First-principles data

Crystal, Space group, Functional, Remark, Result
YFeB2O6, R-3, DFT-HSE06, not the ground state, net magnetic moment 0.50 μB/atom
BaInAu2Zn, I-4m2, MACE-MPA-0 (machine-learned potential), without LO-TO splitting, highest zone-center phonon frequency 121 cm-1